Compound  Method  Heat of formation [eV atom⁻¹]  experiment
rock salt europium monoxide  PET-OMATPES (a learned potential that was trained on r2SCAN), at its own relaxed structure and not DFT's  -3.08  formation enthalpy = -589.9 kJ/mol (cubic, 298 K)
AlB2-type erbium disilicide  r2SCAN+D3  -0.56  -